Computed values

With LDA, we obtain for CoNiAl2 [P4/mmm] (at 12 GPa) a density of states within about 0.2 eV of the Fermi level of 0.511 states/eV per atom and a mean Fermi velocity of 4.135 10⁵ m/s.